Simulation summary

## GeSi3C3Sn (No. 8)
r2SCAN+D3(BJ) results
near-Fermi-level density of states (DOS, window half-width ≈ 0.2 eV): 0.064 states/eV per atom

## Fe2AuGa (No. 123)
PBEsol results
near-Fermi-level density of states (DOS, window half-width ≈ 0.2 eV): 0.743 states/eV per atom
mean Fermi velocity ⟨v_F⟩: 2.847 10⁵ m/s
spin polarisation in the vicinity of the Fermi level: -51.69 %
maximum local spin moment: 2.386 μB

## ScNbPS2 (R3m), -1.5% biaxial strain in the (0001) plane, other dimensions held
r²SCAN results
near-Fermi-level density of states (DOS, window half-width ≈ 0.2 eV): 0.405 states/eV per atom

## Cu2GeSnO4 (P4mm)
vdW-DF-C09 results
near-Fermi-level density of states (DOS, window half-width ≈ 0.2 eV): 0.353 states/eV per atom

## Hf2ZrWN4 (No. 156), at 5 GPa
PBEsol results
near-Fermi-level density of states (DOS, window half-width ≈ 0.2 eV): 0.384 states/eV per atom

## Ag2In3 (No. 12), at 0.5 GPa
PBEsol results
near-Fermi-level density of states (DOS, window half-width ≈ 0.2 eV): 0.343 states/eV per atom

## PdPt3Ge2Si2 (No. 6)
PBEsol results
near-Fermi-level density of states (DOS, window half-width ≈ 0.2 eV): 0.265 states/eV per atom

## YNi4Al (No. 187)
PBE results
near-Fermi-level density of states (DOS, window half-width ≈ 0.2 eV): 0.693 states/eV per atom

## SrSnPb2 (No. 123), at 0.5 GPa
r²SCAN results
remark: doubtful
near-Fermi-level density of states (DOS, window half-width ≈ 0.2 eV): 0.376 states/eV per atom
mean Fermi velocity ⟨v_F⟩: 5.000 10⁵ m/s

## Fe3NiB2 (No. 42), uniaxial strain ∥ [001]: -2%
PBEsol results
near-Fermi-level density of states (DOS, window half-width ≈ 0.2 eV): 0.756 states/eV per atom
spin polarisation in the vicinity of the Fermi level: -21.43 %
maximum local spin moment: 1.988 μB
energy difference ΔE with respect to the unstrained lattice: 3.723 meV atom⁻¹
axial stress under uniaxial loading (tensile positive): -6.811 GPa

## Te (Pm-3m), +2.25% shear strain between [100] and [001]
PW91+SOC results
near-Fermi-level density of states (DOS, window half-width ≈ 0.2 eV): 0.597 states/eV per atom
mean Fermi velocity ⟨v_F⟩: 13.88 10⁵ m/s
energy difference ΔE with respect to the unstrained lattice: 0.012 meV atom⁻¹
shear stress σ_s: 0.059 GPa

## K2ZrWS6 (No. 123)
PBE results
near-Fermi-level density of states (DOS, window half-width ≈ 0.2 eV): 0.373 states/eV per atom